C15 LaPt2 | DFT-PBE | bulk modulus B: 144 GPa